First-principles data

## ZnY₄Se₃ (I4/mmm), P dopant on a Se site (P_Se) (site 1 of 2), on 1 of 12 sublattice sites
HSE results
density of states within about 0.4 eV of the Fermi level: 0.410 states/eV per atom